Q: What does r2SCAN give for the metal atom (of those within 4 Å) whose 1s level changes most at an O vacancy (charge +2) in amorphous In-Ga-Zn-O (In:Ga:Zn = 1:3:2) (remark: such values missed their lab check, which had only other elements; a learned potential made the glass; some sites include a lasting rearrangement of the glass)?
A: The mean magnitude of the ¹¹⁵In quadrupolar coupling constant C_Q over 6 sites where that atom is In is 209 MHz, the smallest absolute ¹¹⁵In quadrupole coupling constant C_Q among 6 sites where the atom is In is 119 MHz, the upper end of the range of ¹¹⁵In C_Q magnitudes at 6 indium sites is 379 MHz and the 1σ variation over 6 In sites in the unsigned ¹¹⁵In NMR quadrupolar coupling C_Q is 105 MHz.

Task: estimate the LAK on r2SCAN geometries result for the nearest metal to an H on metal at an O vacancy holding two H (charge 0) in amorphous In-Ga-Zn-O (In:Ga:Zn = 3:1:2) (remark: such values missed their lab check, which had only other elements; a learned potential made the glass; some sites include a lasting rearrangement of the glass).
Answer: mean magnitude of the ¹¹⁵In quadrupolar coupling constant C_Q over 8 sites where that atom is In 194 MHz, smallest absolute ¹¹⁵In quadrupole coupling constant C_Q among 8 sites where the atom is In 102 MHz, upper end of the range of ¹¹⁵In C_Q magnitudes at 8 indium sites 280 MHz, 1σ variation over 8 In sites in the unsigned ¹¹⁵In NMR quadrupolar coupling C_Q 56 MHz, mean absolute value of C_Q(In-115) over the 3 sites bonded to 4 O plus 1 H 185 MHz and mean absolute value of C_Q(In-115) over the 3 sites bonded to 5 O plus 1 H 221 MHz